[one-shot HSE06 on r2SCAN+rVV10 orbitals and geometries] freestanding (110)-oriented ZrO2 thin film 8 cation layers thick, cut from the ferroelectric orthorhombic Pca2_1 phase, polar axis [001], H2O-covered surfaces (5 H2O/37 Å² each) (remark: not checked against measurements): formation energy relative to monoclinic P21/c bulk and gas-phase H2O at 0 K = -136.4 meV per cation, E_rel of the parent crystal (reference: bulk monoclinic P21/c) = 62.4 meV per cation
[HSE06 on r2SCAN+rVV10 geometries] Ce-doped t-HfO2 (P42/nmc, 25% Ce on cation sites), σ = 0, single SQS configuration, Hf24Ce8O64 (remark: the same calculation in r2SCAN+rVV10 missed its lab check; the tetragonal cell is distorted, and is tetragonal only on average): energy relative to the polar orthorhombic Pca2_1 phase = 17.2 meV per formula unit
[PBEsol on r2SCAN+rVV10 geometries] freestanding (101)-oriented tetragonal ZrO2 (P42/nmc) thin film with a thickness of 6 cation layers, indexed on a 3.6 × 3.6 × 5.2 Å cell, bare, doped with 1 Si for Zr per 45 Å² cell, dopants in the middle layers (remark: not checked against measurements): reaction energy for Si doping from alpha-cristobalite, expelling monoclinic-phase ZrO2 = 0.791 eV per Si, absolute difference in vacuum-level step between the doped and undoped films = 0.08 eV
[r2SCAN-D4//PBE0-D3(BJ)] gas-phase reaction Al(dmap)(CH3)2 → Al(CH3N(CH3)CHCH(CH3)O)(CH3) + CH4, dmap: 1-dimethylamino-2-propoxide (remark: not checked against measurements): reaction enthalpy at 298 K = 159.5 kJ/mol